First-principles data

transition-state theory on optB88-vdW//r²SCAN+rVV10 (no better than guessing on published processes) predicts that the initial uptake of tricarbonyl(trimethylenemethane)ruthenium after the inhibitor (dimethylamino)trimethylsilane (100 Pa; a layer with a one-molecule gap in each cell wherever it stays) on disordered RuO2 layer on Ru(0001), with 3.8 OH per nm² (a model of ruthenium's native oxide) versus amorphous SiO2 with 4.1 OH per nm² (precursor at 10 Pa) (remark: r2SCAN+rVV10 missed its lab check on sticking probabilities; first steps on ideal surfaces, not a film's selectivity; one patch of a glass that a learned potential made; the limits are for a further step that takes 1 s or no time; the reference surface relaxed to a lower form; the slab has a lower form; this approach missed its lab check on selectivity; uptake on SiO2 is rough; uptake on oxidised Ru is rough) has a lower end of the estimated range of log10 of the oxidised Ru versus SiO2 uptake-rate ratio at 250 °C of 4.6 and an upper limit of the base-10 logarithm of the uptake rate on oxidised ruthenium relative to SiO2 at 250 °C of 6.6.